Simulation summary

According to r²SCAN + a Boltzmann size-effect model, tetragonal WSi2 (I4/mmm) ((110) top surface, current along [1-11], single crystal with fully diffuse surfaces) (remark: not checked against measurements; its bulk resistivity comes from a calculation that missed its lab check) has a thin-film resistivity at 295 K and 5 nm thickness of 30.2 micro-ohm cm, a thin-film resistivity at 295 K and 10 nm thickness of 21.3 micro-ohm cm and a thin-film resistivity at 295 K and 20 nm thickness of 16.0 micro-ohm cm.

According to LDA on r²SCAN+rVV10 geometries, a freestanding (110)-oriented HfO2 thin film 8 cation layers thick, cut from the ferroelectric orthorhombic Pca2_1 phase (bulk P along [001], NH-substituted surfaces (1 O replaced per 36 Å² on each)) (remark: not checked against measurements; sensitive to the arrangement of H) has an unsigned vacuum potential jump ΔV_vac between opposite faces of 0.01 eV.

At the B3LYP-D4/C-PCM level, the intermediate in the aqueous cleavage of the Si-O bond of Si(OH)2F-OSi(OH)3 (a cluster model of SiO2) by HO2⁻ (keeping its O-O bond) (3 further explicit waters, etchant at 1 mol/L, associative path; at this point: adduct) shows a Si-O bond distance (bond to the leaving group) of 1.667 angstrom.

According to rev-vdW-DF2, interstitial hydrogen just below the palladium (111) surface (1.7 H/nm², most stable site at a depth of 2.15–4.3 Å) (remark: this method missed its lab check on pure metals) has a H solution energy relative to half a gas-phase H2 molecule (negative if exothermic) of -0.03 eV and an energy relative to the adsorbed state H* of 0.54 eV.

According to one-shot HSE06 on r²SCAN+rVV10 orbitals and geometries, a freestanding (001)-oriented Hf0.5Zr0.5O2 thin film 6 cation layers thick, cut from the ferroelectric orthorhombic Pca2_1 phase (polar axis c, Hf and Zr in alternate planes, with 1 × (O replaced by N on the positive face and H⁺ added on the negative face) per 26 Å² cell) (remark: not checked against measurements; sensitive to the arrangement of H; the k-mesh can miss a band edge) has a bulk-based EA of the positively polarized surface of 3.09 eV and a depth of the bulk conduction band minimum below the vacuum level of the negative polar face of 1.56 eV.

At the rev-vdW-DF2 level, the reaction Mo(acac)* → Mo* + acac* on Mo(110) (acac: acetylacetonate) (remark: this method puts whole depositions too far uphill) shows a ΔE of reaction with adsorbates at infinite separation of -0.16 eV.

At the r²SCAN ΔSCF on r²SCAN+rVV10 geometries level, an S atom (in a molecule with no bond to the surface; bonded to 3 F) of intact adsorbed SF4 on amorphous Al2O3 with 7.2 OH per nm² (coverage 0.90 per nm²) (remark: its lab check passed, but had no case like this; one small patch, and a learned potential made the glass; the surface is metastable, as it has a lower form; partly dissociated, with a bond stretched by over 18%; at best metastable, as a reacted form is lower; less sure, as electrons probably drifted into a level that the hole pulls down; a charge-transfer final state, so the main line may lie higher) shows a binding energy Eb of the sulfur 2p3/2 level with respect to the vacuum level of the surface without adsorbates (calibrated to one measured line) of 176.53 eV.

According to r²SCAN, a Ga atom (with a share of the trapped electrons; neighbours O at 1.87, 1.91 and 1.98 Å; nearest metal In at 2.70 Å; 1.52 Å from the defect) at an O vacancy (charge 0; the missing O was bonded to 1 In, 1 Ga and 1 Zn; nearest metals Ga at 1.5 Å, In at 1.9 Å, Zn at 3.0 Å, Zn at 3.4 Å and Zn at 3.7 Å) in low-density a-InGaZnO4 model with ρ = 5.24 g·cm⁻³ (remark: a learned potential made the glass) has a defect-induced increase in the s-electron population of the atom's sphere of 0.10.